Computed values

Within HISS, Os substituting for Ru in Mg<sub>2</sub>RuH<sub>4</sub> (space group Cmcm) (1 in 8) is found to have a calculated maximum bandgap in the neighbourhood of the Fermi energy of 2.000 eV and a calculated energy gap between occupied and unoccupied states of 2.000 eV. Ca<sub>3</sub>N<sub>2</sub>(100) surface (space group C2/m) (4.9 Å film) was studied in HSE12s, where its CBM depth below vacuum equals 2.1 eV. Within SevenNet-l3i5+D3(BJ) (machine-learned potential), Cs<sub>10</sub>AgAuO<sub>4</sub>Te<sub>2</sub> (space group I4/mmm) is found to have an average volume per atom of 39 Å³/atom. Zr substituting for Ir in A15 Ti<sub>3</sub>Ir (space group Pm-3n) (1 in 8) was studied in DFT-PBEsol, where its energy of substitution equals 3.2 eV. BaSrIrGa(11-20) surface (space group R3m) (8.7 Å film) was studied in DFT-r2SCAN, where its surface energy γ equals 0.6 J m⁻². Ta substituting for Zr in ScZrBi (space group I4/mmm) (1 in 10) was studied in WC, where its DOS within ~0.4 eV of E<sub>F</sub> equals 0.963 states/eV per atom. YCuO<sub>3</sub> (space group Pbcm) was studied in DFT-HSE06, where its heat of formation equals -2.1 eV atom⁻¹. Ca<sub>3</sub>CoRhO<sub>6</sub> (space group R-3c) was studied in DFT-PBEsol, where its largest single-site spin moment (m<sub>max</sub>) equals 2.698 μB. Experiment gives it an ordered moment of 3.7 μB (for Co, along c, ordered trigonal prismatic Co site, neutron diffraction). H<sub>2</sub>InPO<sub>5</sub>(001) surface (space group P-1) (13.0 Å film) was studied in DFT-HSE06, where its calculated band-gap energy equals 5.1 eV. Pt substituting for Cu (9-fold site) in Zr<sub>3</sub>Cu<sub>4</sub>Ge<sub>2</sub> (space group P31m) (1 in 12) was studied in DFT-r2SCAN, where its DOS within ~0.4 eV of E<sub>F</sub> equals 0.381 states/eV per atom. Within DFT-PBEsol, InAl<sub>4</sub>AsSb<sub>4</sub>(11-20) surface (space group R3m) (6.5 Å film) is found to have a CBM depth below vacuum of 4.9 eV. Na<sub>2</sub>ZnCuF<sub>6</sub> (space group Amm2) was studied in DFT-PBEsol, where its net spin moment equals 0.1 μ_B/atom. GaAl<sub>6</sub>P<sub>7</sub> (space group R3) was studied in DFT-HSE06, where its calculated maximum bandgap in the neighbourhood of the Fermi energy equals 2.298 eV and its calculated energy gap between occupied and unoccupied states equals 2.298 eV. FeMn<sub>2</sub>CoNi<sub>8</sub> (space group P-31m) was studied in PBEsol+DMFT, where its largest persistent d-electron local moment in the paramagnet equals 3.273 μB and its maximum equal-time d-shell moment equals 3.497 μB. Within DFT-HSE06, Ba<sub>2</sub>Se<sub>3</sub>(001) surface (space group P-1) (6.5 Å film) is found to have a surface energy γ of 0.3 J m⁻². Within DFT-HSE06, LaCu2P2 (space group P4/nmm) is found to have a DOS within ~0.2 eV of E<sub>F</sub> of 0.109 states/eV per atom. PdSeS (space group P3m1) was studied in r²SCAN+D3(BJ), where its average volume per atom equals 18 Å³/atom. A neutral Ni vacancy in NiSn2 (space group Fm-3m) (24-atom cell, Ni-rich) was studied in DFT-HSE06 (remark: doubtful: it includes the strain energy of another functional's geometry), where its defect formation enthalpy ΔH<sub>f</sub> equals 1.1 eV. Pd<sub>2</sub>CuIn<sub>4</sub>(10-11) surface (space group R-3m) (10.9 Å film) was studied in r²SCAN+SOC (remark: doubtful: it includes the strain energy of another functional's geometry), where its surface energy γ equals 0.8 J m⁻². F substituting for C (next to 6 Zr) in Zr<sub>5</sub>TiC<sub>6</sub> (space group P-1) (1 in 18) was studied in DFT-HSE06, where its DOS within ~0.4 eV of E<sub>F</sub> equals 0.137 states/eV per atom. Within DFT-PBEsol, the (11-20) surface of PtPdNi2 (space group R-3m) (5.3 Å film) is found to have a surface energy γ of 2.3 J m⁻². Hg substituting for In (site 2 of 3) in tetragonal In<sub>2</sub>S<sub>3</sub> (1 in 16) was studied in DFT-PBEsol, where its energy of substitution equals 1.9 eV. FeGa<sub>2</sub>Se<sub>4</sub> (space group I-42m) was studied in DFT-r2SCAN, where its net spin moment equals 0.6 μ_B/atom. Within optB88-vdW, Ge substituting for Al (site 1 of 2) in MgZr<sub>12</sub>Al<sub>3</sub> (space group P4/mmm) (1 in 6) (remark: doubtful: it includes the strain energy of another functional's geometry) is found to have an energy of substitution of -0.1 eV.